Computed values

Crystal & Functional & Remark & ΔE$_r$ (each adsorbed species calculated separately) [eV] \\
\hline
the reaction NHNH* → 2 NH* on Ru(10-11) & RPBE//rev-vdW-DF2 & not checked against measurements & -1.67 \\
H-transfer step from adsorbed CH$_3$C(CH$_3$)N to the Mo(111) surface, CH$_3$C(CH$_3$)N* → CH$_3$C(CH$_2$)N* + H* & rev-vdW-DF2 & not checked against measurements & -0.51 \\